Calculated properties

Formula	Symmetry	Theory	Remark	Result
Ba2CaRuO6	I4/m	PBEsol+DMFT	not the ground state	largest lasting moment of a d shell in the paramagnet 1.407 μB; largest instantaneous moment of a d shell 2.089 μB; mass enhancement of the quasiparticles 2.188
Ni12Pt3Fe	P4/mmm	PBEsol+DMFT	-	largest lasting moment of a d shell in the paramagnet 2.588 μB; largest instantaneous moment of a d shell 2.789 μB
Ru2PtCo2Mn3	Fmm2	PBEsol+DMFT	not the ground state	largest lasting moment of a d shell in the paramagnet 2.109 μB; largest instantaneous moment of a d shell 2.836 μB
NiPt2CoMn2	P4mm	PBEsol+DMFT	not the ground state	largest lasting moment of a d shell in the paramagnet 3.927 μB; largest instantaneous moment of a d shell 4.032 μB
CuNi3Ir3	Cm	PBEsol+DMFT	-	largest lasting moment of a d shell in the paramagnet 0.176 μB; largest instantaneous moment of a d shell 1.052 μB; mass enhancement of the quasiparticles 1.339
Al2FeZr4O	P-3m1	PBEsol+DMFT	-	largest lasting moment of a d shell in the paramagnet 0.245 μB; largest instantaneous moment of a d shell 1.716 μB; mass enhancement of the quasiparticles 1.073
CrAl	I41/amd	PBEsol+DMFT	-	largest lasting moment of a d shell in the paramagnet 1.876 μB; largest instantaneous moment of a d shell 2.686 μB; mass enhancement of the quasiparticles 3.741
CrInO2	C2/m	PBEsol+DMFT	-	largest lasting moment of a d shell in the paramagnet 2.908 μB; largest instantaneous moment of a d shell 3.055 μB